Simulation summary

amorphous SiO2 with 4.1 OH/nm², reaction O-H* + SiMe3(NEt2) → O-SiMe3* + HNEt2 (SiMe3(NEt2) = (diethylamino)trimethylsilane), 1.45 nm² periodic slab, gas held at 10 Pa; transition-state theory on r²SCAN+rVV10 (remark: this method missed its lab check on sticking probabilities; one patch of a glass that a learned potential made; the adsorbed and transition states count from slightly different forms of the surface; the reference surface relaxed to a lower form; the slab has a lower form); log10 of the net rate per site in s⁻¹ at 150 °C, ignoring competing reactions: 2.9; log10 of the net rate per site in s⁻¹ at 250 °C, ignoring competing reactions: 1.8; log10 of the net rate per site in s⁻¹ at 350 °C, ignoring competing reactions: 1.0; log10 of the net rate per site in s⁻¹ at 450 °C, ignoring competing reactions: 0.4